DFT results

| Crystal | Method | Remark | Result |
|---|---|---|---|
| tetragonal BiOI(001) covered by hexagonal YSF(10-10) | r2SCAN+rVV10 | - | ideal work of separation (W_sep) 0.17 J/m^2; shortest distance across the interface 3.22 Å; interface dipole Δ -0.15 eV |
| TiN(001) in contact with Hf-terminated orthorhombic perovskite-structured SrHfO3(010) | r2SCAN+rVV10 | - | equilibrium interfacial distance d_0 2.12 Å |
| Zr2Si/Si(111), with interfacial Te | r2SCAN with HSE06 band edges | this method failed its lab check | electron injection barrier 0.18 eV; hole injection barrier 0.94 eV |
| Mo3Mn–amorphous Al2O3 interface | r²SCAN | a learned potential made the glass; this method failed a lab check: effective work function on HfO₂ | EWF 3.867 eV |